Simulation summary

tetragonal YPt2Cu [P4/mmm] by r2SCAN meta-GGA → shear modulus 61.2 GPa, Young's modulus 162 GPa, Poisson ratio 0.33, density 13.5 g/cm³, hydrostatic bulk modulus 156 GPa, universal anisotropy index 0.17
NbCl4 [C2/m] by r2SCAN+rVV10 → shear modulus 10.9 GPa, Young's modulus 27.4 GPa, Poisson ratio 0.26, density 3.21 g/cm³, hydrostatic bulk modulus 16.5 GPa, universal anisotropy index 3.1 [measured: density = 3.2 g/cm³ (monoclinic, 298 K)]
cubic GdPt3 [Pm-3m] by r2SCAN meta-GGA → shear modulus 71.2 GPa, Young's modulus 189 GPa, Poisson ratio 0.33, density 17.6 g/cm³, hydrostatic bulk modulus 182 GPa, universal anisotropy index 0.27
tetragonal ZrPd6Ag [P4/mmm] by r2SCAN meta-GGA → shear modulus 54.4 GPa, Young's modulus 148 GPa, Poisson ratio 0.36, density 11 g/cm³, hydrostatic bulk modulus 170 GPa, universal anisotropy index 1.8
tetragonal YNiRh2B [P4/mmm] by r2SCAN meta-GGA → shear modulus 82.4 GPa, Young's modulus 215 GPa, Poisson ratio 0.31, density 8.71 g/cm³, hydrostatic bulk modulus 186 GPa, universal anisotropy index 0.37
hexagonal Sc3PdPtIn3 [P-6] by r2SCAN meta-GGA → shear modulus 44.4 GPa, Young's modulus 115 GPa, Poisson ratio 0.30, density 7.99 g/cm³, hydrostatic bulk modulus 94.5 GPa, universal anisotropy index 0.18
triclinic C7H20ClO2PSi2 [P-1] by r2SCAN+rVV10 → shear modulus 3.8 GPa, Young's modulus 9.8 GPa, Poisson ratio 0.30, density 1.34 g/cm³, hydrostatic bulk modulus 7.5 GPa, universal anisotropy index 1.4
orthorhombic TaMo3 [Immm] by r2SCAN meta-GGA → shear modulus 115 GPa, Young's modulus 301 GPa, Poisson ratio 0.30, density 12.1 g/cm³, hydrostatic bulk modulus 257 GPa, universal anisotropy index 0.31
tetragonal Pd6AlSn [P4/mmm] by r2SCAN meta-GGA → shear modulus 49.7 GPa, Young's modulus 136 GPa, Poisson ratio 0.37, density 10.7 g/cm³, hydrostatic bulk modulus 173 GPa, universal anisotropy index 1.8
hexagonal CaGa2Sb2 [P63/mmc] by r2SCAN+rVV10 → shear modulus 32.3 GPa, Young's modulus 80.0 GPa, Poisson ratio 0.24, density 5.11 g/cm³, hydrostatic bulk modulus 50.4 GPa, universal anisotropy index 0.03
monoclinic Pd13Ga5 [C2/m] by r2SCAN meta-GGA → shear modulus 53.3 GPa, Young's modulus 145 GPa, Poisson ratio 0.36, density 10.9 g/cm³, hydrostatic bulk modulus 168 GPa, universal anisotropy index 0.38
rhombohedral RaPbF6 [R-3] by r2SCAN meta-GGA → shear modulus 22.0 GPa, Young's modulus 55.5 GPa, Poisson ratio 0.26, density 7.14 g/cm³, hydrostatic bulk modulus 38.2 GPa, universal anisotropy index 1.5
orthorhombic Mg2Ir3Sn [Cmmm] by r2SCAN meta-GGA → shear modulus 98.1 GPa, Young's modulus 249 GPa, Poisson ratio 0.27, density 13.4 g/cm³, hydrostatic bulk modulus 180 GPa, universal anisotropy index 0.23
triclinic RbAs2S4 [P-1] by r2SCAN+rVV10 → shear modulus 12.8 GPa, Young's modulus 30.8 GPa, Poisson ratio 0.21, density 3.47 g/cm³, hydrostatic bulk modulus 13.8 GPa, universal anisotropy index 3.0
tetragonal Y2MgAu [P4/mmm] by r2SCAN meta-GGA → shear modulus 29.2 GPa, Young's modulus 75.3 GPa, Poisson ratio 0.29, density 6.61 g/cm³, hydrostatic bulk modulus 57.4 GPa, universal anisotropy index 0.76
MgCr3(SO4)6 [R3] by r2SCAN+U → shear modulus 40.6 GPa, Young's modulus 98.9 GPa, Poisson ratio 0.22, density 2.95 g/cm³, hydrostatic bulk modulus 58.6 GPa, universal anisotropy index 0.45
triclinic NiRh2F12 [P-1] by r2SCAN+U+rVV10 → shear modulus 19.7 GPa, Young's modulus 48.8 GPa, Poisson ratio 0.24, density 4.51 g/cm³, hydrostatic bulk modulus 30.0 GPa, universal anisotropy index 0.39
tetragonal CoPd2Pt2 [I4/mmm] by r2SCAN meta-GGA → shear modulus 82.2 GPa, Young's modulus 219 GPa, Poisson ratio 0.33, density 15.3 g/cm³, hydrostatic bulk modulus 215 GPa, universal anisotropy index 0.85
orthorhombic La5NiTe2 [Pbam] by r2SCAN+rVV10 → shear modulus 23.5 GPa, Young's modulus 60.9 GPa, Poisson ratio 0.29, density 6.92 g/cm³, hydrostatic bulk modulus 47.7 GPa, universal anisotropy index 1.2
tetragonal Sc2CuAg [P4/mmm] by r2SCAN meta-GGA → shear modulus 37.8 GPa, Young's modulus 99.8 GPa, Poisson ratio 0.32, density 5.89 g/cm³, hydrostatic bulk modulus 92.0 GPa, universal anisotropy index 0.52
Ni2PdB [Cmcm] by r2SCAN meta-GGA → shear modulus 61.9 GPa, Young's modulus 170 GPa, Poisson ratio 0.38, density 9.49 g/cm³, hydrostatic bulk modulus 224 GPa, universal anisotropy index 3.8
C4H22Cl3O10Pr [P-1] by r2SCAN+rVV10 → shear modulus 11.0 GPa, Young's modulus 29.1 GPa, Poisson ratio 0.32, density 2.12 g/cm³, hydrostatic bulk modulus 26.6 GPa, universal anisotropy index 0.80
cubic Sc2RuAg [Fm-3m] by r2SCAN meta-GGA → shear modulus 40.8 GPa, Young's modulus 110 GPa, Poisson ratio 0.35, density 6.96 g/cm³, hydrostatic bulk modulus 122 GPa, universal anisotropy index 0.08
orthorhombic La4CoSn8 [Pmm2] by r2SCAN meta-GGA → shear modulus 32.9 GPa, Young's modulus 82.3 GPa, Poisson ratio 0.25, density 7.05 g/cm³, hydrostatic bulk modulus 52.7 GPa, universal anisotropy index 0.94
triclinic K3NpMo2O10 [P-1] by r2SCAN meta-GGA → shear modulus 15.2 GPa, Young's modulus 39.1 GPa, Poisson ratio 0.29, density 4.15 g/cm³, hydrostatic bulk modulus 29.5 GPa, universal anisotropy index 1.3
trigonal CaMn2P2 [P-3m1] by r2SCAN meta-GGA → shear modulus 46.5 GPa, Young's modulus 113 GPa, Poisson ratio 0.21, density 3.62 g/cm³, hydrostatic bulk modulus 64.5 GPa, universal anisotropy index 0.11
Zr2Rh2In [P4/mbm] by r2SCAN meta-GGA → shear modulus 53.1 GPa, Young's modulus 143 GPa, Poisson ratio 0.34, density 8.95 g/cm³, hydrostatic bulk modulus 153 GPa, universal anisotropy index 0.17
tetragonal YMg2In [P4/mmm] by r2SCAN meta-GGA → shear modulus 30.3 GPa, Young's modulus 76.0 GPa, Poisson ratio 0.25, density 4.30 g/cm³, hydrostatic bulk modulus 51.1 GPa, universal anisotropy index 2.9
hexagonal ScMgZn4 [P6/mmm] by r2SCAN meta-GGA → shear modulus 45.3 GPa, Young's modulus 112 GPa, Poisson ratio 0.24, density 5.45 g/cm³, hydrostatic bulk modulus 70.2 GPa, universal anisotropy index 0.58
orthorhombic CaLaO(BO3) [Pnma] by r2SCAN meta-GGA → shear modulus 38.9 GPa, Young's modulus 104 GPa, Poisson ratio 0.33, density 4.18 g/cm³, hydrostatic bulk modulus 101 GPa, universal anisotropy index 0.50
tetragonal AlPS4 [I-4] by r2SCAN meta-GGA → shear modulus 18.2 GPa, Young's modulus 44.5 GPa, Poisson ratio 0.22, density 2.26 g/cm³, hydrostatic bulk modulus 25.6 GPa, universal anisotropy index 2.1
MnAu6In [C2/m] by r2SCAN meta-GGA → shear modulus 21.4 GPa, Young's modulus 61.0 GPa, Poisson ratio 0.42, density 15.8 g/cm³, hydrostatic bulk modulus 129 GPa, universal anisotropy index 0.96